DFT results

formula  measured  functional  remark  TO phonon wavenumber at the Brillouin zone centre [1/cm]
B4 ZnO  zone-centre TO phonon = 380 cm⁻¹ (wurtzite, A1 (E parallel to c))  B3LYP  the highest polar mode's  381
rhombohedral CrBr₃  -  GGA-PBE  the highest polar mode's  290